Relaxed structures from a DFT study of interstitial C in MgZn3Se4 (P-43m)

They can include metastable forms and reference structures, such as a clean host or a free molecule. Learned potentials proposed many of the starting structures, and made any amorphous part.

A periodic cell (CMg6Se24Zn18, charge -2), relaxed in HSE06 with forces of up to 0.19 eV/Å left:
49
Lattice="-5.7376 -5.7376 5.7376 -5.7376 5.7376 5.7376 -5.7376 0 -11.4751" pbc="T T T"
Zn -8.642 -0.125 -8.502
Se -7.192 1.355 -7.131
Zn -8.657 -2.87 -5.735
Mg -5.664 -0.051 -5.688
Zn -8.676 2.762 -5.727
Mg -11.418 5.624 -5.721
Se -10.192 1.328 -4.403
Se -10.01 -4.305 -4.259
Se -7.265 -1.44 -4.294
Se -12.773 -1.632 -3.947
Zn -2.811 -0.065 -2.98
Zn -5.764 -2.855 -2.93
Zn -8.652 0.083 -2.917
Zn -11.476 2.811 -2.931
Zn -11.297 -2.97 -2.625
Se -7.113 1.534 -1.618
Se -10.012 4.298 -1.582
Se -7.233 -4.224 -1.527
Se -4.279 -1.45 -1.537
Se -13.018 1.486 -1.514
Se -9.907 -1.417 -1.362
Zn -8.499 2.94 -0.184
Mg -5.807 -0.018 -0.075
Mg -11.556 0.013 -0.048
Zn -8.522 -2.879 0.064
Se -10.093 1.688 1.182
Se -7.095 4.337 1.276
Se -12.965 -1.537 1.377
Se -9.977 -4.261 1.481
Se -7.216 -1.414 1.502
Se -4.314 1.276 1.553
Zn -9.061 0.014 2.63
Zn -5.751 -2.884 2.837
Zn -14.263 -0.019 2.787
Zn -5.764 2.902 2.779
Zn -11.17 -2.508 2.95
C -10.299 -0.978 3.759
Se -7.331 1.563 4.048
Se -7.102 -4.451 4.237
Se -4.261 4.207 4.228
Se -4.396 -1.489 4.353
Se -8.932 -1.26 5.177
Mg -11.291 -0.063 5.367
Mg -6.296 -0.194 5.553
Zn -8.633 2.836 5.67
Zn -8.327 -3.314 6.063
Se -10.061 1.457 7.144
Se -7.245 4.242 7.198
Zn -8.646 -0.047 8.523

A periodic cell (CMg6Se24Zn18), relaxed in HSE06 with forces of up to 0.23 eV/Å left:
49
Lattice="-5.7376 -5.7376 5.7376 -5.7376 5.7376 5.7376 -5.7376 0 -11.4751" pbc="T T T"
Se -7.176 1.516 -7.301
Se -9.987 4.226 -7.18
Zn -8.711 -3.234 -6.138
Mg -5.634 0.132 -5.879
Mg -11.328 -0.004 -5.728
Zn -8.587 2.801 -5.711
Mg -11.47 5.695 -5.737
Se -7.772 -1.196 -5.151
Se -9.963 -4.302 -4.318
Se -12.909 4.225 -4.26
Se -9.869 1.388 -4.17
Se -4.338 1.414 -4.154
C -7.194 -1.339 -3.423
Zn -11.425 -2.825 -2.954
Zn -11.407 2.813 -2.92
Zn -5.967 -2.753 -2.756
Zn -2.915 -0.061 -2.758
Zn -5.772 2.89 -2.787
Zn -8.36 0.026 -2.539
Se -12.845 1.258 -1.634
Se -10.009 4.242 -1.465
Se -7.278 -4.335 -1.383
Se -10.007 -1.496 -1.432
Se -4.289 -1.521 -1.363
Se -7.166 1.629 -1.208
Zn -8.698 -2.94 0.059
Mg -11.437 -0.016 0.055
Mg -5.73 -0.02 0.08
Zn -8.7 2.927 0.173
Se -12.928 -1.495 1.477
Se -7.309 -1.469 1.459
Se -4.253 1.468 1.49
Se -10.145 1.549 1.588
Se -7.22 4.283 1.571
Zn -5.842 -2.924 2.771
Zn -2.851 -0.034 2.84
Zn -14.33 -0.043 2.866
Zn -8.655 0.048 2.895
Zn -5.739 2.839 2.908
Se -4.346 -1.543 4.13
Se -7.207 -4.309 4.278
Se -10.003 -1.462 4.295
Se -7.17 1.42 4.31
Zn -8.602 -2.906 5.716
Mg -11.504 -0.051 5.77
Zn -8.586 2.806 5.768
Se -7.152 -1.489 7.092
Se -10.02 1.405 7.205
Zn -8.616 -0.145 8.516

A periodic cell (CMg6Se24Zn18, charge +4), relaxed in DD-RSH-CAM:
49
Lattice="-5.7376 -5.7376 5.7376 -5.7376 5.7376 5.7376 -5.7376 0 -11.4751" pbc="T T T"
Se -6.661 -0.861 -10.18
Zn -8.524 0.23 -8.572
Se -9.881 -1.296 -7.233
Se -7.182 1.589 -7.141
Zn -8.534 -2.76 -5.846
Mg -5.849 0.035 -5.698
Mg -11.41 0.07 -5.709
Zn -8.651 2.963 -5.689
C -11.619 -5.056 -5.144
Se -10.149 -4.268 -4.341
Se -12.885 -1.386 -4.284
Se -9.972 1.5 -4.251
Se -7.225 -1.493 -4.226
Zn -3.303 -0.268 -3.332
Zn -14.323 -0.03 -2.835
Zn -8.58 0.033 -2.847
Zn -11.55 -2.659 -2.711
Zn -11.19 2.772 -2.637
Se -7.231 -4.285 -1.474
Se -12.936 1.505 -1.5
Se -4.22 -1.465 -1.424
Se -9.956 -1.407 -1.414
Se -7.172 1.468 -1.425
Se -9.975 4.327 -1.271
Zn -8.585 -2.879 -0.004
Mg -5.842 -0.089 0.016
Mg -11.478 0.039 0.015
Zn -8.565 2.794 0.07
Se -4.166 1.33 1.265
Se -10.108 -4.178 1.436
Se -12.942 -1.409 1.474
Se -9.987 1.44 1.502
Se -7.185 -1.564 1.566
Se -7.126 4.246 1.591
Zn -5.371 2.739 2.728
Zn -11.502 2.799 2.837
Zn -11.514 -2.802 2.942
Zn -5.502 -2.716 2.874
Zn -8.575 -0.012 2.856
Zn -14.336 -0.113 2.956
Se -7.08 1.547 4.239
Se -9.958 -1.441 4.309
Se -4.321 4.29 4.264
Mg -6.952 4.433 4.404
Se -6.692 -4.374 4.782
Zn -8.982 2.369 5.451
Mg -11.543 -0.036 5.719
Zn -8.598 -2.746 5.828
Se -10.08 1.37 7.266

A periodic cell (CMg6Se24Zn18, charge +3, net moment 1 μB), relaxed in DD-RSH-CAM with forces of up to 0.17 eV/Å left:
49
Lattice="-5.7376 -5.7376 5.7376 -5.7376 5.7376 5.7376 -5.7376 0 -11.4751" pbc="T T T"
Se -6.736 -0.913 -10.169
Zn -8.474 0.14 -8.624
Se -9.89 -1.309 -7.219
Se -7.183 1.57 -7.16
Zn -8.583 -2.828 -5.824
Mg -5.849 0.026 -5.717
Mg -11.412 0.06 -5.701
Zn -8.628 2.945 -5.712
C -11.635 -5.081 -5.144
Se -10.154 -4.248 -4.306
Se -12.879 -1.394 -4.272
Se -9.964 1.503 -4.259
Se -7.238 -1.499 -4.243
Zn -3.271 -0.246 -3.3
Zn -11.476 -2.724 -2.759
Zn -14.304 -0.02 -2.837
Zn -8.587 0.026 -2.841
Zn -11.247 2.912 -2.782
Se -12.91 1.558 -1.55
Se -7.232 -4.294 -1.475
Se -4.235 -1.459 -1.423
Se -9.963 -1.397 -1.391
Se -7.166 1.458 -1.416
Se -9.964 4.34 -1.308
Zn -8.575 -2.866 0.003
Mg -11.494 0.075 -0.015
Mg -5.832 -0.083 0.054
Zn -8.574 2.808 0.051
Se -4.173 1.335 1.294
Se -10.111 -4.182 1.434
Se -12.925 -1.406 1.459
Se -9.988 1.446 1.501
Se -7.17 -1.58 1.597
Se -7.12 4.24 1.6
Zn -5.357 2.75 2.761
Zn -11.513 2.811 2.841
Zn -11.511 -2.791 2.948
Zn -14.366 -0.065 2.882
Zn -8.582 -0.021 2.865
Zn -5.555 -2.801 2.99
Se -7.084 1.551 4.239
Se -9.957 -1.446 4.332
Mg -6.904 4.478 4.438
Se -6.781 -4.376 4.776
Zn -8.947 2.419 5.487
Mg -11.531 -0.028 5.733
Zn -8.54 -2.806 5.798
Se -10.075 1.386 7.276
Se -10.06 -1.411 10.027

A periodic cell (CMg6Se24Zn18, charge +2), relaxed in DD-RSH-CAM:
49
Lattice="-5.7376 -5.7376 5.7376 -5.7376 5.7376 5.7376 -5.7376 0 -11.4751" pbc="T T T"
Se -7.236 -1.418 -9.935
Se -10.111 -1.549 -7.089
Se -7.53 1.312 -7.026
Zn -8.37 -2.701 -5.852
Mg -5.629 0.086 -5.854
Mg -11.54 -5.598 -5.563
Zn -8.837 2.893 -5.65
Se -6.99 -1.427 -4.346
Se -10.117 1.401 -4.196
Se -9.755 -4.07 -4.033
Zn -8.358 0.131 -3.104
Zn -12.509 -2.857 -2.859
C -10.54 -2.873 -2.867
Zn -2.85 -0.022 -2.85
Zn -11.518 2.887 -2.836
Se -9.707 -1.707 -1.702
Se -4.261 -1.467 -1.473
Se -12.93 1.399 -1.459
Se -7.17 1.472 -1.494
Se -9.964 4.293 -1.528
Mg -11.403 -0.13 -0.147
Mg -5.726 -0.007 -0.031
Zn -8.589 2.877 -0.025
Zn -8.317 -3.075 0.128
Se -12.913 -1.512 1.332
Se -9.99 1.375 1.322
Se -9.96 -4.277 1.432
Se -7.192 -1.413 1.464
Se -4.371 1.474 1.51
Se -7.211 4.281 1.451
Zn -11.463 -2.883 2.794
Zn -11.327 2.825 2.801
Zn -5.837 -2.869 2.914
Zn -3.089 -0.104 2.877
Zn -8.62 0.025 2.864
Zn -5.812 2.907 2.931
Zn -14.036 -0.152 3.002
Se -10.079 -1.448 4.183
Se -7.249 -4.27 4.345
Se -12.736 1.423 4.267
Se -7.234 1.46 4.307
Se -4.412 4.383 4.4
Zn -8.81 -2.915 5.652
Mg -11.38 -0.054 5.81
Mg -5.822 -0.024 5.777
Zn -8.598 2.904 5.756
Se -7.589 -1.298 7.081
Se -10.085 1.576 7.219
Zn -8.824 0.121 8.681

A periodic cell (CMg6Se24Zn18, charge +1, net moment 1 μB), relaxed in DD-RSH-CAM with forces of up to 0.39 eV/Å left:
49
Lattice="-5.7376 -5.7376 5.7376 -5.7376 5.7376 5.7376 -5.7376 0 -11.4751" pbc="T T T"
Se -7.227 -1.402 -9.942
Se -10.106 -1.557 -7.082
Se -7.554 1.312 -7.046
Mg -5.646 0.105 -5.874
Zn -8.42 -2.783 -5.786
Zn -8.821 2.89 -5.649
Mg -11.487 -5.561 -5.52
Se -7.006 -1.409 -4.366
Se -10.107 1.409 -4.194
Se -9.7 -4.1 -4.072
Zn -8.416 0.068 -3.026
Zn -12.456 -2.853 -2.857
C -10.531 -2.875 -2.854
Zn -2.857 -0.022 -2.857
Zn -11.511 2.89 -2.833
Se -9.649 -1.658 -1.668
Se -4.27 -1.475 -1.476
Se -12.904 1.392 -1.458
Se -7.161 1.487 -1.499
Se -9.958 4.301 -1.53
Mg -11.359 -0.158 -0.182
Mg -5.748 -0.015 -0.035
Zn -8.592 2.879 -0.033
Zn -8.385 -2.988 0.059
Se -12.893 -1.507 1.316
Se -9.996 1.375 1.323
Se -9.948 -4.276 1.42
Se -7.186 -1.424 1.484
Se -4.384 1.462 1.498
Se -7.2 4.272 1.459
Zn -11.463 -2.885 2.774
Zn -11.374 2.831 2.785
Zn -5.836 -2.871 2.933
Zn -14.101 -0.091 2.917
Zn -3.097 -0.111 2.881
Zn -8.616 0.03 2.862
Zn -5.8 2.901 2.945
Se -10.076 -1.452 4.18
Se -12.758 1.422 4.267
Se -7.225 1.452 4.325
Se -7.244 -4.29 4.361
Se -4.413 4.393 4.413
Zn -8.809 -2.917 5.654
Mg -11.394 -0.043 5.793
Mg -5.813 -0.044 5.809
Zn -8.598 2.906 5.762
Se -7.607 -1.307 7.085
Se -10.089 1.569 7.225
Zn -8.808 0.119 8.691

A periodic cell (CMg6Se24Zn18, net moment 2 μB), relaxed in DD-RSH-CAM with forces of up to 0.17 eV/Å left:
49
Lattice="-5.7376 -5.7376 5.7376 -5.7376 5.7376 5.7376 -5.7376 0 -11.4751" pbc="T T T"
Mg -5.774 -0.002 -11.423
Se -7.252 -1.401 -9.948
Se -7.229 1.503 -7.186
Zn -8.648 -2.827 -5.725
Mg -5.819 0 -5.734
Zn -8.649 2.884 -5.731
Se -10.045 -4.247 -4.276
Se -12.91 -1.448 -4.274
Se -7.295 -1.392 -4.252
Se -4.362 1.426 -4.257
Se -10.074 1.5 -4.264
Zn -11.481 -2.84 -2.846
Zn -5.837 -2.731 -2.797
Zn -14.283 -0.024 -2.83
Zn -2.916 -0.002 -2.844
Zn -8.654 0.084 -2.845
Zn -11.522 2.902 -2.842
Se -7.245 1.574 -1.481
Se -10.065 4.338 -1.471
Se -15.763 -1.405 -1.431
Se -10.038 -1.411 -1.425
Se -4.386 -1.329 -1.374
Se -12.95 1.493 -1.418
Zn -8.787 -3.098 -0.179
Zn -8.659 2.947 0.005
Mg -11.471 0.067 0.054
Mg -5.867 0.18 0.096
Se -6.933 -2.129 1.175
Se -12.941 -1.455 1.416
Se -4.287 1.574 1.479
Se -10.151 1.666 1.477
Se -7.22 4.337 1.457
C -7.372 -0.411 1.578
Zn -14.38 -0.033 2.789
Zn -11.474 -2.794 2.867
Zn -2.92 0.077 2.88
Zn -8.643 0.342 2.883
Zn -5.768 2.946 2.896
Zn -5.573 -3.092 3.029
Se -9.95 -1.373 4.194
Se -12.951 1.372 4.188
Se -7.243 -4.304 4.336
Se -4.328 -1.41 4.285
Se -7.227 1.649 4.392
Zn -8.621 -2.789 5.723
Mg -11.46 -0.018 5.702
Mg -5.799 0.066 5.73
Zn -8.7 2.994 5.805
Se -9.945 1.368 7.194

A periodic cell (CMg6Se24Zn18, charge -1, net moment 1 μB), relaxed in DD-RSH-CAM with forces of up to 0.14 eV/Å left:
49
Lattice="-5.7376 -5.7376 5.7376 -5.7376 5.7376 5.7376 -5.7376 0 -11.4751" pbc="T T T"
Se -7.116 1.543 -7.267
Zn -9.005 -2.642 -5.838
Zn -8.571 2.901 -5.761
Mg -11.304 -5.422 -5.658
Mg -5.842 0.026 -5.691
C -10.243 -3.65 -4.631
Se -7.335 -1.441 -4.288
Se -4.233 1.38 -4.267
Se -10.011 1.505 -4.29
Zn -11.334 -2.916 -3.143
Zn -5.872 -2.857 -2.887
Zn -11.512 2.916 -2.924
Zn -8.688 -0.004 -2.813
Zn -2.828 -0.025 -2.829
Zn -14.349 0.084 -2.833
Zn -5.635 2.699 -2.766
Se -4.339 -1.443 -1.477
Se -13.039 1.659 -1.49
Se -10.185 -1.404 -1.446
Se -7.243 1.429 -1.385
Se -7.209 -4.256 -1.331
Se -10.118 4.144 -1.25
Zn -8.747 -2.803 -0.023
Mg -5.748 0 0.041
Mg -11.757 0.064 0.028
Zn -8.652 2.769 0.145
Se -14.795 0.625 1.287
Se -7.302 -1.417 1.437
Se -1.363 -1.306 1.365
Se -4.268 1.541 1.389
Se -10.154 1.407 1.514
Se -7.189 4.266 1.469
Se -12.79 -1.68 1.57
Zn -5.791 -2.781 2.822
Zn -2.777 0.142 2.768
Zn -8.67 0.028 2.898
Zn -5.684 2.908 2.883
Zn -14.147 -0.394 3.314
Se -4.382 -1.175 4.054
Se -7.242 1.54 4.247
Se -7.187 -4.216 4.267
Se -10.052 -1.437 4.313
Zn -8.559 -2.764 5.734
Mg -5.784 0.099 5.726
Zn -8.585 2.986 5.731
Mg -11.444 0.05 5.823
Se -7.219 -1.343 7.206
Se -9.998 1.571 7.207
Se -10.03 -1.396 10.031

A periodic cell (CMg6Se24Zn18, charge -2), relaxed in DD-RSH-CAM with forces of up to 0.29 eV/Å left:
49
Lattice="-5.7376 -5.7376 5.7376 -5.7376 5.7376 5.7376 -5.7376 0 -11.4751" pbc="T T T"
Zn -8.646 -0.127 -8.5
Se -7.186 1.348 -7.127
Zn -8.659 -2.869 -5.736
Mg -5.668 -0.052 -5.688
Zn -8.677 2.755 -5.724
Mg -11.417 5.62 -5.724
Se -10.211 1.313 -4.419
Se -10.016 -4.318 -4.268
Se -7.258 -1.436 -4.297
Se -12.758 -1.627 -3.946
Zn -2.811 -0.066 -2.981
Zn -5.761 -2.858 -2.927
Zn -8.656 0.088 -2.922
Zn -11.476 2.808 -2.931
Zn -11.286 -2.974 -2.619
Se -7.102 1.524 -1.617
Se -10.021 4.305 -1.575
Se -7.229 -4.229 -1.515
Se -4.286 -1.442 -1.529
Se -13.021 1.476 -1.515
Se -9.907 -1.404 -1.352
Zn -8.494 2.94 -0.186
Mg -11.56 0.014 -0.053
Mg -5.806 -0.018 -0.076
Zn -8.523 -2.877 0.072
Se -10.101 1.681 1.17
Se -7.085 4.348 1.265
Se -12.951 -1.537 1.371
Se -9.991 -4.27 1.477
Se -7.209 -1.397 1.498
Se -4.323 1.267 1.543
Zn -9.049 0.021 2.639
Zn -5.759 -2.878 2.841
Zn -14.259 -0.021 2.788
Zn -5.758 2.908 2.772
Zn -11.168 -2.513 2.957
C -10.302 -0.968 3.764
Se -7.321 1.562 4.049
Se -7.096 -4.461 4.243
Se -4.259 4.212 4.237
Se -4.41 -1.48 4.365
Se -8.936 -1.257 5.175
Mg -11.287 -0.059 5.371
Mg -6.309 -0.198 5.551
Zn -8.634 2.837 5.67
Zn -8.317 -3.314 6.069
Se -10.075 1.462 7.139
Se -7.238 4.248 7.193
Zn -8.652 -0.048 8.509

A periodic cell (CMg6Se24Zn18), relaxed in DD-RSH-CAM with forces of up to 0.30 eV/Å left:
49
Lattice="-5.7376 -5.7376 5.7376 -5.7376 5.7376 5.7376 -5.7376 0 -11.4751" pbc="T T T"
Se -7.166 1.517 -7.302
Se -9.994 4.234 -7.171
Zn -8.71 -3.231 -6.135
Mg -5.644 0.126 -5.884
Mg -11.326 -0.007 -5.729
Zn -8.585 2.799 -5.714
Mg -11.47 5.694 -5.734
Se -7.767 -1.184 -5.14
Se -9.97 -4.31 -4.322
Se -12.905 4.232 -4.268
Se -9.881 1.384 -4.18
Se -4.354 1.399 -4.163
C -7.196 -1.34 -3.412
Zn -11.422 -2.82 -2.959
Zn -11.409 2.815 -2.917
Zn -5.958 -2.767 -2.756
Zn -2.915 -0.06 -2.758
Zn -5.772 2.892 -2.79
Zn -8.377 0.039 -2.542
Se -12.836 1.25 -1.626
Se -10.014 4.249 -1.46
Se -7.273 -4.343 -1.375
Se -10.012 -1.491 -1.427
Se -4.299 -1.514 -1.357
Se -7.153 1.622 -1.2
Zn -8.701 -2.942 0.062
Mg -11.437 -0.021 0.05
Mg -5.727 -0.019 0.085
Zn -8.699 2.928 0.171
Se -12.921 -1.489 1.466
Se -7.305 -1.458 1.451
Se -4.258 1.463 1.486
Se -10.152 1.535 1.574
Se -7.212 4.291 1.563
Zn -5.844 -2.92 2.771
Zn -2.849 -0.033 2.843
Zn -14.329 -0.044 2.864
Zn -8.654 0.051 2.897
Zn -5.738 2.84 2.909
Se -4.35 -1.535 4.136
Se -7.195 -4.319 4.286
Se -10.009 -1.454 4.303
Se -7.159 1.411 4.319
Zn -8.601 -2.907 5.715
Mg -11.503 -0.05 5.77
Zn -8.587 2.804 5.768
Se -7.145 -1.481 7.081
Se -10.027 1.399 7.202
Zn -8.614 -0.147 8.516

A periodic cell (CMg6Se24Zn18, charge +1, net moment 1 μB), relaxed in HSE06:
49
Lattice="-5.7376 -5.7376 5.7376 -5.7376 5.7376 5.7376 -5.7376 0 -11.4751" pbc="T T T"
Se -7.223 -1.388 -9.902
Zn -8.658 0.042 -8.542
Se -7.224 1.5 -7.211
Zn -8.623 -2.865 -5.764
Mg -5.81 -0.063 -5.821
Zn -8.592 2.877 -5.719
Mg -11.415 5.671 -5.656
Se -9.995 -4.242 -4.275
Se -7.32 -1.385 -4.295
Se -4.307 1.298 -4.315
Se -10.063 1.483 -4.306
Zn -5.812 2.654 -2.963
Zn -11.47 -2.858 -2.87
Zn -2.863 -0.059 -2.872
Zn -14.252 0.035 -2.874
Zn -8.706 0.036 -2.868
Zn -11.485 2.87 -2.872
Zn -5.86 -2.669 -2.848
Se -10.006 4.348 -1.576
Se -10.01 -1.484 -1.43
Se -15.634 -1.382 -1.446
Se -4.373 -1.381 -1.382
Se -7.267 1.432 -1.416
Se -12.893 1.469 -1.435
Zn -8.707 -3.074 -0.087
Zn -8.579 3.053 -0.122
Mg -11.417 0.015 0.062
Mg -5.914 -0.035 0.16
Se -10.144 1.853 1.332
Se -7.124 4.345 1.381
Se -12.888 -1.489 1.483
Se -4.352 1.457 1.506
Se -7.392 -1.805 1.643
Zn -14.295 0.034 2.801
Zn -5.622 3.067 2.85
C -8.614 -0.972 2.863
Zn -8.606 0.953 2.869
Zn -5.663 -3.076 2.965
Se -9.827 -1.802 4.093
Se -12.862 1.449 4.231
Se -7.166 -4.435 4.311
Se -4.33 -1.482 4.255
Se -7.075 1.849 4.409
Mg -11.312 -0.047 5.584
Mg -5.798 0.019 5.685
Zn -8.5 -3.067 5.823
Zn -8.66 3.058 5.851
Se -9.958 1.429 7.148
Se -7.206 -1.483 7.171

A periodic cell (CMg6Se24Zn18, net moment 2 μB), relaxed in DD-RSH-CAM:
49
Lattice="-5.7376 -5.7376 5.7376 -5.7376 5.7376 5.7376 -5.7376 0 -11.4751" pbc="T T T"
Se -7.384 1.46 -7.064
Zn -8.42 -2.71 -5.883
Mg -5.75 0.08 -5.747
Zn -8.726 2.938 -5.667
Se -9.36 -4.582 -4.545
Se -7.163 -1.394 -4.258
Se -10.054 1.45 -4.25
C -11.068 -4.149 -4.104
Zn -5.739 -2.861 -2.861
Zn -8.663 -0.019 -2.851
Zn -2.877 -0.021 -2.854
Zn -11.464 2.908 -2.894
Zn -11.823 -2.84 -2.825
Zn -5.708 2.781 -2.829
Se -10.086 -1.548 -1.533
Se -12.864 1.463 -1.503
Se -7.155 -4.255 -1.394
Se -4.301 -1.451 -1.437
Se -7.244 1.437 -1.439
Se -10.03 4.31 -1.438
Zn -8.653 -2.854 -0.009
Mg -11.449 -0.044 -0.019
Mg -5.77 0.003 0.024
Zn -8.64 2.864 0.019
Mg -0.164 0.101 0.114
Se -9.989 -4.297 1.467
Se -12.84 -1.56 1.467
Se -1.545 -1.463 1.526
Se -7.257 -1.438 1.463
Se -10.049 1.454 1.469
Se -4.327 1.476 1.489
Se -7.221 4.26 1.477
Zn -5.82 -2.84 2.891
Zn -8.646 0.005 2.897
Zn -2.955 0.013 2.922
Zn -5.764 2.881 2.916
Zn -14.102 -0.179 3.038
Se -7.28 -4.239 4.281
Se -10.068 -1.456 4.296
Se -4.358 -1.459 4.34
Se -7.234 1.461 4.304
Se -4.422 4.343 4.371
Zn -8.661 -2.839 5.77
Mg -11.469 0 5.806
Mg -5.815 0.004 5.808
Zn -8.639 2.866 5.764
Se -7.396 -1.332 7.239
Se -10.078 1.517 7.25
Zn -8.747 0.072 8.711
